ordered Hf0.5Zr0.5N (P4/mmm), -1% uniaxial strain along [110]; LDA; N(E) within ~0.2 eV of EF: 0.316 states/eV per atom; avg. Fermi velocity vF: 9.899 10⁵ m/s
HfSiC2 (P63mc); PBEsol (remark: doubtful); static εr: 18.8
CuMgPCl (Pmm2), at 1.5 GPa; LDA; average volume per atom: 19.9 Å3/atom
ordered Ta0.5Nb0.5N (Imm2), -3% biaxial strain in the (100) plane; PBEsol; average volume per atom: 10.2 Å3/atom
In2Ga2P3As (R3m), +3% biaxial strain in the (0001) plane, other dimensions held; RPBE; computed energy gap: 0.00 eV
Al4AsP3 (P-43m); PET-MAD-S 1.6 (machine-learned potential) (remark: without LO-TO splitting); top zone-centre optical mode: 421 cm-1
ReCaH9 (P63/mmc); PET-OMat-S+D3(BJ) (machine-learned potential) (remark: without LO-TO splitting); top zone-centre optical mode: 2113 cm-1
Zr2SrBaO6 (Amm2); r2SCAN (remark: doubtful: it includes the strain energy of another functional's geometry); E_f: -3.61 eV/atom
ordered AlTe0.5Se0.5, ultrathin sheet; HSE06 (remark: doubtful); EA: 3.45 eV
AlTiBi2O6 (Amm2); PBEsol; net spin moment: 0.05 μB/atom
SnZrPb2O6 (Amm2), at 6 GPa; r2SCAN; average volume per atom: 13.7 Å3/atom
ZnBeS2 (R3m); PBEsol (remark: without LO-TO splitting); top zone-centre optical mode: 574 cm-1
HgKRbO2 (I4mm); PBE (remark: doubtful); shortest O–neighbor distance in the first coordination shell: 2.002 angstrom; maximum first-shell bond length around oxygen: 2.003 angstrom
WTe2, sheet; PBE; EA: 3.46 eV
Co4SiGe3 (R3); PBEsol; average volume per atom: 11.6 Å3/atom
Al3PAs2 (Cmc21), +3% uniaxial strain along [010]; rSCAN; mh* (harmonic average over directions): 0.363 m_e; energy relative to the unstrained structure: 7.599 meV atom⁻¹; applied uniaxial stress (σ > 0 for tension): 3.706 GPa
CdZnBe10O12 (P1), +1% biaxial strain in the (010) plane; PBE; maximum first-shell bond length around beryllium: 1.866 angstrom; ε⊥ (normal to the (010) plane): -0.735 %
wurtzite GaN (P63mc), +2.4% biaxial strain in the (11-20) plane; PBE; energy relative to the unstrained structure: 14.79 meV atom⁻¹; average in-plane stress (tensile positive): 8.294 GPa
ordered Sb2Se0.5Te2.5 (R-3m), -2.25% biaxial strain in the (001) plane; PBE+D3(BJ); average volume per atom: 29.9 Å3/atom
Mo3Ta3N4 (P4mm), +1% uniaxial strain along [110], other dimensions held; SevenNet-0 (machine-learned potential); lowest zone-center optical phonon frequency (negative if imaginary): 22.21 cm-1
Pb2ZrTiO6 (lead zirconate titanate 50/50) (R3m); HSE06; computed energy gap: 4.03 eV
Au2Sc (P6/mmm), at 3 GPa; r2SCAN (remark: without LO-TO splitting); top zone-centre optical mode: 167 cm-1
ordered Mg0.5Zn0.5O (P3m1), -3% biaxial strain in the (10-10) plane; r2SCAN; c-axis lattice parameter: 14.21 angstrom; theoretical density: 5.528 g cm⁻³; mean distance to the closest neighbouring atom: 2.062 angstrom; shortest Zn–neighbor distance in the first coordination shell: 2.079 angstrom; maximum first-shell bond length around zinc: 2.173 angstrom; ε⊥ (normal to the (10-10) plane): 2.161 %
ordered ZnS0.5Se0.5 (P3m1); PBEsol; average volume per atom: 20.7 Å3/atom